Relaxed structures from a DFT study of SiHCl2 adsorbed on Ni/Si-terminated NiSi(111) precovered with 0.6 iPr-dad per nm²

They can include metastable forms and reference structures, such as a clean host or a free molecule. Learned potentials proposed many of the starting structures, and made any amorphous part.

A slab (C8Cl2H17N2Ni56Si65), relaxed in rev-vdW-DF2 with the first 68 atoms held:
150
Lattice="12.7812 0 0 -2.3901 12.0786 0 0 0 25" pbc="T T F"
Si 12.391 1.375 6
Si 5.402 4.395 6
Si 11.195 7.415 6
Si 4.207 10.434 6
Ni 7.761 0.351 6.214
Ni 0.773 3.371 6.214
Ni 6.566 6.391 6.214
Ni -0.422 9.41 6.214
Si 2.795 2.331 6.349
Si 8.588 5.351 6.349
Si 1.6 8.37 6.349
Si 7.393 11.39 6.349
Si 8.068 2.721 6.425
Si 1.08 5.741 6.425
Si 6.873 8.76 6.425
Si -0.115 11.78 6.425
Ni 10.09 1.681 6.56
Ni 3.102 4.701 6.56
Ni 8.895 7.721 6.56
Ni 1.907 10.74 6.56
Si 5.46 0.657 6.774
Si 11.253 3.677 6.774
Si 4.265 6.697 6.774
Si 10.058 9.716 6.774
Ni 4.741 2.824 7.511
Ni 10.534 5.844 7.511
Ni 3.546 8.863 7.511
Ni 9.339 11.883 7.511
Ni 1.213 1.257 7.78
Ni 7.007 4.277 7.78
Ni 0.018 7.296 7.78
Ni 5.811 10.316 7.78
Si 7.483 0.404 8.517
Si 0.494 3.424 8.517
Si 6.288 6.443 8.517
Si -0.701 9.463 8.517
Ni 8.646 2.4 8.731
Ni 1.658 5.42 8.731
Ni 7.451 8.439 8.731
Ni 0.463 11.459 8.731
Si 10.668 1.36 8.866
Si 3.16 1.75 8.942
Si 3.68 4.379 8.866
Si 8.953 4.77 8.942
Si 9.473 7.399 8.866
Si 1.965 7.789 8.942
Si 2.485 10.419 8.866
Si 7.758 10.809 8.942
Ni 5.182 0.71 9.077
Ni 10.975 3.73 9.077
Ni 3.987 6.749 9.077
Ni 9.78 9.769 9.077
Si 6.345 2.706 9.291
Si -0.643 5.725 9.291
Si 5.15 8.745 9.291
Si -1.838 11.765 9.291
Ni -0.167 1.853 10.028
Ni 5.627 4.873 10.028
Ni -1.362 7.892 10.028
Ni 4.432 10.912 10.028
Ni 9.087 0.286 10.296
Ni 2.099 3.305 10.296
Ni 7.892 6.325 10.296
Ni 0.903 9.345 10.296
Si 8.368 2.453 11.033
Si 1.38 5.472 11.033
Si 7.173 8.492 11.033
Si 0.185 11.512 11.033
Ni 9.525 4.441 11.236
Ni 8.338 10.48 11.216
Ni 3.723 1.439 11.264
Ni 2.535 7.488 11.258
Si 5.741 0.373 11.412
Si 11.534 3.366 11.432
Si 4.553 6.417 11.408
Si 9.829 6.805 11.447
Si 10.34 9.43 11.41
Si 11.027 0.751 11.484
Si 4.038 3.806 11.464
Si 2.845 9.852 11.461
Ni 6.051 2.743 11.577
Ni -0.923 5.745 11.581
Ni 4.862 8.792 11.582
Ni -2.113 11.788 11.577
Si 0.256 7.742 11.739
Si 1.436 1.727 11.753
Si 7.233 4.745 11.792
Si 6.058 10.782 11.788
Ni 7.691 0.884 12.537
Ni 6.488 6.925 12.54
Ni 0.685 3.913 12.564
Ni -0.56 9.955 12.676
Ni 2.964 5.37 12.827
Ni 8.745 8.325 12.845
Ni 9.934 2.29 12.85
Ni 1.743 11.401 12.855
Si 9.178 4.331 13.632
Si 8.039 10.397 13.612
Ni 11.556 0.414 13.713
Si 3.352 1.389 13.659
Ni 4.507 3.47 13.687
Ni 10.295 6.429 13.664
Si 2.259 7.404 13.676
Ni 3.313 9.506 13.683
Ni 1.035 1.704 13.924
Si 6.437 2.336 13.938
Ni -0.095 7.529 13.903
Si 5.265 8.386 13.949
Si 11.853 2.811 14.037
Ni 6.835 4.612 13.984
Si -0.591 5.288 13.982
Si 4.902 5.845 14.014
Si 10.714 8.695 13.986
Ni 5.652 10.66 13.97
Si -1.534 11.57 14.017
Si 3.719 11.89 13.964
Si 9.316 0.47 14.236
Si 2.293 3.638 14.236
Si 8.087 6.521 14.232
Si 1.093 9.558 14.214
N 10.764 9.346 15.61
C -1.494 10.676 15.846
N 0.914 10.166 15.973
H 2.975 9.973 16.079
H 9.787 7.681 16.318
H 8.134 9.546 16.384
C -0.155 10.784 16.414
H -2.189 11.296 16.435
Si 1.912 4.036 16.514
H 4.752 0.31 16.631
C 10.098 8.659 16.735
C 2.168 10.218 16.794
H 0.532 4.403 16.942
Cl 3.155 5.556 17.227
C 8.837 9.381 17.215
H -0.019 11.484 17.247
H 1.906 8.137 17.384
C 2.459 11.592 17.384
H -0.827 7.828 17.508
Cl 2.388 2.33 17.632
H 9.068 10.356 17.672
C 2.11 9.113 17.844
H 3.495 11.599 17.752
C 11.077 8.382 17.875
H 8.326 8.772 17.976
H 1.807 11.835 18.237
H -1.358 9.32 18.341
H 3.076 9.048 18.366
H 1.326 9.322 18.589
H 10.588 7.785 18.659

A slab (C8Cl2H17N2Ni56Si65), relaxed in rev-vdW-DF2 with the first 68 atoms held:
150
Lattice="12.7812 0 0 -2.3901 12.0786 0 0 0 25" pbc="T T F"
Si 12.391 1.375 6
Si 5.402 4.395 6
Si 11.195 7.415 6
Si 4.207 10.434 6
Ni 7.761 0.351 6.214
Ni 0.773 3.371 6.214
Ni 6.566 6.391 6.214
Ni -0.422 9.41 6.214
Si 2.795 2.331 6.349
Si 8.588 5.351 6.349
Si 1.6 8.37 6.349
Si 7.393 11.39 6.349
Si 8.068 2.721 6.425
Si 1.08 5.741 6.425
Si 6.873 8.76 6.425
Si -0.115 11.78 6.425
Ni 10.09 1.681 6.56
Ni 3.102 4.701 6.56
Ni 8.895 7.721 6.56
Ni 1.907 10.74 6.56
Si 5.46 0.657 6.774
Si 11.253 3.677 6.774
Si 4.265 6.697 6.774
Si 10.058 9.716 6.774
Ni 4.741 2.824 7.511
Ni 10.534 5.844 7.511
Ni 3.546 8.863 7.511
Ni 9.339 11.883 7.511
Ni 1.213 1.257 7.78
Ni 7.007 4.277 7.78
Ni 0.018 7.296 7.78
Ni 5.811 10.316 7.78
Si 7.483 0.404 8.517
Si 0.494 3.424 8.517
Si 6.288 6.443 8.517
Si -0.701 9.463 8.517
Ni 8.646 2.4 8.731
Ni 1.658 5.42 8.731
Ni 7.451 8.439 8.731
Ni 0.463 11.459 8.731
Si 10.668 1.36 8.866
Si 3.16 1.75 8.942
Si 3.68 4.379 8.866
Si 8.953 4.77 8.942
Si 9.473 7.399 8.866
Si 1.965 7.789 8.942
Si 2.485 10.419 8.866
Si 7.758 10.809 8.942
Ni 5.182 0.71 9.077
Ni 10.975 3.73 9.077
Ni 3.987 6.749 9.077
Ni 9.78 9.769 9.077
Si 6.345 2.706 9.291
Si -0.643 5.725 9.291
Si 5.15 8.745 9.291
Si -1.838 11.765 9.291
Ni -0.167 1.853 10.028
Ni 5.627 4.873 10.028
Ni -1.362 7.892 10.028
Ni 4.432 10.912 10.028
Ni 9.087 0.286 10.296
Ni 2.099 3.305 10.296
Ni 7.892 6.325 10.296
Ni 0.903 9.345 10.296
Si 8.368 2.453 11.033
Si 1.38 5.472 11.033
Si 7.173 8.492 11.033
Si 0.185 11.512 11.033
Ni 3.742 1.419 11.221
Ni 9.52 4.441 11.233
Ni 2.521 7.476 11.259
Ni 8.335 10.512 11.258
Si 5.768 0.393 11.403
Si 11.536 3.381 11.407
Si 4.537 6.395 11.419
Si 10.356 9.442 11.4
Si 2.845 9.849 11.417
Si 11.037 0.787 11.456
Si 4.032 3.776 11.502
Ni -0.946 5.749 11.549
Si 9.822 6.817 11.455
Ni 6.068 2.742 11.578
Ni 4.864 8.772 11.583
Ni -2.114 11.808 11.585
Si 6.052 10.764 11.736
Si 1.461 1.724 11.793
Si 7.232 4.76 11.776
Si 0.226 7.759 11.848
Ni 0.707 3.902 12.525
Ni 6.482 6.928 12.529
Ni -0.496 9.951 12.61
Ni 7.638 0.915 12.681
Ni 9.933 2.331 12.845
Ni 8.731 8.364 12.825
Ni 1.789 11.409 12.82
Ni 2.946 5.337 12.863
Si 3.452 1.381 13.621
Si 9.167 4.385 13.627
Si 2.203 7.406 13.63
Ni 3.338 9.473 13.624
Ni 11.513 0.448 13.677
Ni 4.573 3.471 13.736
Ni 10.29 6.476 13.671
Si 8.072 10.428 13.668
Si -0.572 5.331 13.896
Si 10.647 8.868 13.935
Ni 5.721 10.532 13.903
Ni 1.069 1.642 13.981
Si 6.656 2.534 14.025
Si 11.899 2.833 13.963
Ni 6.85 4.747 13.964
Si 4.88 5.854 14.047
Si 5.2 8.293 13.986
Si -1.684 11.462 13.96
Si 3.765 11.726 13.989
Ni -0.157 7.644 14.132
Si 9.289 0.492 14.21
Si 8.091 6.612 14.249
Si 1.174 9.717 14.215
Si 2.325 3.533 14.255
N 6.196 0.297 15.613
H -0.281 7.477 15.822
C 6.717 1.624 15.853
H 11.191 1.014 16.025
N 9.121 1.1 15.972
Si 0.433 8.836 16.205
H 2.859 10.698 16.325
H 3.585 0.486 16.445
C 8.057 1.73 16.413
H 6.024 2.241 16.447
C 3.168 11.674 16.745
C 10.387 1.139 16.772
H 10.493 3.317 16.818
H 7.885 11.072 17.131
H 8.201 2.435 17.24
C 4.307 0.311 17.259
Cl -1 9.794 17.378
C 10.623 2.458 17.495
Cl 1.921 8.149 17.489
H 5.038 10.837 17.471
H 4.55 1.281 17.72
C 8.033 12.003 17.698
H 11.661 2.471 17.858
C 4.167 11.383 17.863
H 1.422 11.774 18.025
H 9.013 11.95 18.193
H 6.909 0.237 18.337
H 9.969 2.59 18.371
H 7.251 12.071 18.47
H 3.691 10.771 18.643

A slab (C8Cl2H17N2Ni56Si65), relaxed in rev-vdW-DF2 with the first 68 atoms held:
150
Lattice="12.7812 0 0 -2.3901 12.0786 0 0 0 25" pbc="T T F"
Si 12.391 1.375 6
Si 5.402 4.395 6
Si 11.195 7.415 6
Si 4.207 10.434 6
Ni 7.761 0.351 6.214
Ni 0.773 3.371 6.214
Ni 6.566 6.391 6.214
Ni -0.422 9.41 6.214
Si 2.795 2.331 6.349
Si 8.588 5.351 6.349
Si 1.6 8.37 6.349
Si 7.393 11.39 6.349
Si 8.068 2.721 6.425
Si 1.08 5.741 6.425
Si 6.873 8.76 6.425
Si -0.115 11.78 6.425
Ni 10.09 1.681 6.56
Ni 3.102 4.701 6.56
Ni 8.895 7.721 6.56
Ni 1.907 10.74 6.56
Si 5.46 0.657 6.774
Si 11.253 3.677 6.774
Si 4.265 6.697 6.774
Si 10.058 9.716 6.774
Ni 4.741 2.824 7.511
Ni 10.534 5.844 7.511
Ni 3.546 8.863 7.511
Ni 9.339 11.883 7.511
Ni 1.213 1.257 7.78
Ni 7.007 4.277 7.78
Ni 0.018 7.296 7.78
Ni 5.811 10.316 7.78
Si 7.483 0.404 8.517
Si 0.494 3.424 8.517
Si 6.288 6.443 8.517
Si -0.701 9.463 8.517
Ni 8.646 2.4 8.731
Ni 1.658 5.42 8.731
Ni 7.451 8.439 8.731
Ni 0.463 11.459 8.731
Si 10.668 1.36 8.866
Si 3.16 1.75 8.942
Si 3.68 4.379 8.866
Si 8.953 4.77 8.942
Si 9.473 7.399 8.866
Si 1.965 7.789 8.942
Si 2.485 10.419 8.866
Si 7.758 10.809 8.942
Ni 5.182 0.71 9.077
Ni 10.975 3.73 9.077
Ni 3.987 6.749 9.077
Ni 9.78 9.769 9.077
Si 6.345 2.706 9.291
Si -0.643 5.725 9.291
Si 5.15 8.745 9.291
Si -1.838 11.765 9.291
Ni -0.167 1.853 10.028
Ni 5.627 4.873 10.028
Ni -1.362 7.892 10.028
Ni 4.432 10.912 10.028
Ni 9.087 0.286 10.296
Ni 2.099 3.305 10.296
Ni 7.892 6.325 10.296
Ni 0.903 9.345 10.296
Si 8.368 2.453 11.033
Si 1.38 5.472 11.033
Si 7.173 8.492 11.033
Si 0.185 11.512 11.033
Ni 3.734 1.42 11.238
Ni 2.544 7.46 11.216
Ni 9.525 4.467 11.256
Ni 8.32 10.497 11.267
Si 5.746 0.347 11.434
Si 11.541 3.396 11.409
Si 4.034 3.786 11.447
Si 4.544 6.41 11.409
Si 10.338 9.43 11.416
Si 11.026 0.785 11.462
Si 9.834 6.833 11.458
Si 2.845 9.809 11.486
Ni 6.063 2.725 11.578
Ni -0.93 5.772 11.579
Ni 4.875 8.768 11.578
Ni -2.131 11.8 11.576
Si 7.245 4.72 11.732
Si 1.44 1.723 11.791
Si 0.264 7.762 11.788
Si 6.032 10.787 11.754
Ni 0.695 3.904 12.539
Ni -0.493 9.941 12.539
Ni 7.676 0.898 12.577
Ni 6.427 6.934 12.67
Ni 9.953 2.346 12.826
Ni 2.951 5.307 12.848
Ni 1.751 11.349 12.85
Ni 8.73 8.377 12.858
Si 3.386 1.312 13.634
Si 2.248 7.379 13.613
Ni 11.503 0.447 13.68
Ni 4.494 3.413 13.665
Si 9.244 4.377 13.669
Ni 10.303 6.48 13.674
Ni 3.381 9.474 13.717
Si 7.951 10.445 13.662
Ni 6.884 4.497 13.89
Si -0.519 5.371 13.945
Ni 5.636 10.768 13.93
Si -1.742 11.391 13.938
Ni 1.045 1.589 13.984
Si 6.37 2.257 13.978
Si 11.895 2.822 14.012
Si 4.921 5.678 13.986
Ni -0.141 7.645 13.97
Si 5.473 8.555 14.019
Si 10.703 8.87 13.976
Si 3.67 11.868 14.04
Si 9.288 0.612 14.243
Si 2.288 3.503 14.236
Si 8.08 6.517 14.195
Si 1.137 9.53 14.234
N 4.973 6.339 15.607
C 5.526 7.657 15.844
H 9.983 6.955 16.032
N 7.915 7.08 15.971
H 3.949 4.699 16.306
H 2.364 6.623 16.413
C 6.867 7.725 16.42
H 4.845 8.287 16.441
Si 9.289 1.153 16.522
C 4.298 5.66 16.732
C 9.174 7.034 16.781
H 10.237 2.254 16.874
H 8.995 4.867 16.96
H 9.345 9.196 17.005
C 3.067 6.418 17.235
Cl 7.447 1.741 17.321
H 7.018 8.404 17.269
H 6.129 4.749 17.472
C 9.171 5.744 17.601
C 9.427 8.282 17.613
Cl 7.518 11.573 17.637
H 3.336 7.375 17.709
C 5.279 5.333 17.856
H 2.542 5.813 17.989
H 10.453 8.23 18.005
H 10.146 5.62 18.093
H 5.665 6.253 18.328
H 8.387 5.77 18.374
H 8.751 8.366 18.477
H 4.778 4.746 18.64
